Computed values

At the r2SCAN meta-GGA level, ScPt₂Al₄ in #62 shows an interband contribution to ε_2 at 0.5 eV of 67, an interband contribution to ε_2 at 0.75 eV of 46, an interband contribution to ε_2 at 1 eV of 35, an interband contribution to ε_2 at 1.25 eV of 25, an interband contribution to ε_2 at 1.5 eV of 19 and an interband contribution to ε_2 at 2 eV of 16.